DFT results

A surface Ga atom (bonded to 4 N; 1.9 Å below the surface's top heavy atom; one of 12 alike) of GaN(0001) with 0.75 ML NH2 and 0.25 ML NH3 together capping every top Ga atom was studied in HSE06 ΔSCF on r2SCAN+rVV10 geometries (remark: its lab check passed, but had no case like this; the slab has an unscreened polarization field; the slab's own field lowers the top's lines by roughly 0.2 eV against the substrate's), where its Ga 2p3/2 binding energy shift relative to the substrate peak equals -0.09 eV.

A Ga atom (bonded to 3 Cl, and to 2 O of the surface) of intact adsorbed GaCl3 on bare amorphous InGaZnO4 (coverage 0.86 per nm²) was studied in HSE06 ΔSCF on r2SCAN+rVV10 geometries (remark: its lab check passed, but had no case like this; one small patch, and a learned potential made the glass; partly dissociated, with a bond stretched by over 18%), where its Ga 2p3/2 binding energy shift relative to the substrate peak equals 1.02 eV.

Within HSE06 ΔSCF on r2SCAN+rVV10 geometries, a surface Ga atom (bonded to 3 O, and to O of the adsorbate; 0.1 Å above the adsorbate-free surface's top heavy atom) beside reacted acetylacetone (enol) (split into C5H7O2 (on Ga) and H (on O)) on clean (010) surface of β-Ga2O3 (surface coverage 0.73 nm⁻²) (remark: its lab check passed, but had no case like this; the surface is metastable, as it has a lower form; other products may be lower) is found to have a Ga 2p3/2 binding energy shift relative to the substrate peak of 0.74 eV.

Within RPBE ΔSCF on r2SCAN+rVV10 geometries, a Ga atom (in CH3Ga; bonded to C, and to 3 Ir of the surface) of reacted GaMe3 (split into CH3Ga (on Ir) and 2 × CH3 (on Ir)) on bare (111)-oriented iridium surface (surface coverage 0.98 nm⁻²) (remark: not checked against measurements; other products may be lower) is found to have a core-level Ga 2p3/2 binding-energy shift (relative to Ga bonded to 3 C in gaseous GaMe3, after adding the adsorbate-free surface's work function) of -1.52 eV.

Within r2SCAN ΔSCF on r2SCAN+rVV10 geometries, a Ga atom (bonded to 3 C, and to O of the surface) of intact adsorbed GaEt3 on hydroxylated α-cristobalite SiO2(101) (single silanols, 4.9 OH/nm²) (surface coverage 0.61 nm⁻²) (remark: not checked against measurements) is found to have a core-level Ga 2p3/2 binding-energy shift (relative to Ga bonded to 3 C in gaseous GaEt3) of -1.14 eV, an initial-state part of the Ga 2p3/2 shift (relative to Ga bonded to 3 C in gaseous GaEt3) of -0.49 eV and a final-state (screening) part of the Ga 2p3/2 shift (relative to Ga bonded to 3 C in gaseous GaEt3) of -0.65 eV.